At the HSE06 hybrid DFT level, a C dangling bond (backed by three C) with added H near the interface of SiO2 on diamond(111) (0.9 Å into the diamond from interface 2) (remark: one site in one model) shows a net spin polarization N↑ − N↓ in charge state 0 of 0.00 μ_B.

According to r²SCAN+rVV10, initially bare α-Al2O3(1-102), after adsorbing 1.6 HBr per nm² (1.22 nm² cell) has a mean QTAIM (Bader) atomic charge of added Br bonded to 1 Al of -0.78 e and a mean Br-Al bond length for added bromine bonded to 1 Al of 2.399 Å.

At the harmonic transition-state theory on optB88-vdW//rev-vdW-DF2 level, the reaction Al(CH3CH(CH2)CH3)3* → Al(CH3CH(CH2)CH3)2* + CH3CH(CH2)CH3* on Al-terminated θ-CuAl2(001) precovered with 1.6 dmap per nm² (1.83 nm² cell, dmap: 1-dimethylamino-2-propoxide) (remark: the same calculation in rev-vdW-DF2 missed its lab check on clean surfaces' barriers; the surface itself rearranges; the layer rearranges into a higher form than its reference, and a lower one may exist; may be too fast, as any rise to the separated fragments isn't counted) shows a log10 γ (reaction probability per gas-phase collision with the surface, no blocking by the layer, 300 °C) of -0.1.

According to r2SCAN meta-GGA, Ag at the coincidence interface of Cu(111) with O-terminated α-Al2O3(0001) (substituting on the most open Cu site, one solute atom per 0.72 nm², matched at 13:4 surface cells, rotated by 13.9°, Al2O3 strained by -4.2% and -4.2%) (remark: not checked against measurements; an idealized interface, with no sites tried inside the Al2O3; the host has moments that may be an artifact) has a segregation energy relative to a substitutional site in bulk Cu (negative = favorable segregation) of -0.14 eV.